First-principles data

- monoclinic TaPV2O10 [Pm]: GGA-PBE mean distance between the phosphorus site and the 6 closest atoms 1.915 angstrom
- monoclinic ordered Ta0.5Nb0.5P [Cm]: GGA-PBE mean distance between the phosphorus site and the 6 closest atoms 2.543 angstrom
- monoclinic PNbSb2O10 [Pm]: GGA-PBEsol mean distance between the phosphorus site and the 6 closest atoms 1.920 angstrom
- monoclinic Ag2BiPS4 [C2/m]: GGA-PBEsol mean distance between the phosphorus site and the 6 closest atoms 2.529 angstrom
- monoclinic Y2Sc2AlInP6 [P2/m]: r²SCAN mean distance between the phosphorus site and the 6 closest atoms 2.727 angstrom